Tl$_{4}$InSbCl$_{12}$ (P4/mmm, tetragonal)
functional: r²SCAN+rVV10
energy of formation: -1.24 eV/atom

LaAuTe$_{2}$ (Pm, monoclinic)
functional: r²SCAN+rVV10
energy of formation: -1.10 eV/atom

TiW$_{3}$N$_{4}$ (Pm$\bar{3}$m, cubic)
functional: DFT (r2SCAN)
energy of formation: -0.31 eV/atom

Li$_{2}$CuTaSe$_{4}$ (P$\bar{4}$2m, tetragonal)
functional: r²SCAN+rVV10
energy of formation: -0.94 eV/atom

VZn$_{3}$ (R$\bar{3}$m, rhombohedral)
functional: DFT (r2SCAN)
energy of formation: -0.06 eV/atom

RbCuPuS$_{3}$ (Cmcm, orthorhombic)
functional: r²SCAN+rVV10
energy of formation: -1.50 eV/atom

LiTl$_{3}$Cl$_{6}$ (P2$_{1}$/c, monoclinic)
functional: r²SCAN+rVV10
energy of formation: -1.31 eV/atom

Sc2Ti3Ge4 (P21/c)
functional: DFT (r2SCAN)
energy of formation: -0.86 eV/atom

Ba$_{2}$AlWO$_{6}$ (I4/mmm, tetragonal)
functional: r²SCAN+U
energy of formation: -2.96 eV/atom

Cs$_{2}$NbIBr$_{5}$ (I4mm, tetragonal)
functional: r²SCAN+rVV10
energy of formation: -1.52 eV/atom

MnWO4 (I-4m2)
functional: r²SCAN+U
energy of formation: -2.13 eV/atom
observed: MnWO4 (monoclinic, P2/c): formation enthalpy -1305 kJ/mol (298 K)

Na2InGa3I6 (C2/m)
functional: r²SCAN+rVV10
energy of formation: -0.69 eV/atom

Zr$_{2}$Be$_{17}$ (R$\bar{3}$m, rhombohedral)
functional: DFT (r2SCAN)
energy of formation: -0.26 eV/atom

La2Pt2GeAs (P-6m2)
functional: DFT (r2SCAN)
energy of formation: -1.33 eV/atom

Pd$_{3}$In$_{2}$Ga$_{2}$ (Immm, orthorhombic)
functional: DFT (r2SCAN)
energy of formation: -0.50 eV/atom

SrZrPd$_{2}$ (P4/mmm, tetragonal)
functional: DFT (r2SCAN)
energy of formation: -0.61 eV/atom

La$_{6}$PtAg$_{5}$ (Cmmm, orthorhombic)
functional: DFT (r2SCAN)
energy of formation: -0.42 eV/atom

KSbCl$_{4}$ (C2/c, monoclinic)
functional: r²SCAN+rVV10
energy of formation: -1.50 eV/atom

CsRb3Na2I6 (C2/m)
functional: r²SCAN+rVV10
energy of formation: -1.60 eV/atom

V2Cl3F (C2/m)
functional: r²SCAN+U+rVV10
energy of formation: -1.91 eV/atom

Sc3Co2Cd (P4/mmm)
functional: DFT (r2SCAN)
energy of formation: -0.34 eV/atom

ZrCu$_{6}$Ga$_{6}$ (Immm, orthorhombic)
functional: DFT (r2SCAN)
energy of formation: -0.27 eV/atom

NaMgSbCl$_{6}$ (P$\bar{3}$1c, trigonal)
functional: r²SCAN+rVV10
energy of formation: -1.68 eV/atom

CaCu4In (F-43m)
functional: DFT (r2SCAN)
energy of formation: -0.18 eV/atom